First-principles data

ordered Zn₀.₅Hg₀.₅S (P-4m2) by r²SCAN (remark: doubtful: it includes the strain energy of another functional's geometry) -> energy of mixing from ZnS and HgS in the F-43m structure 20.28 meV/atom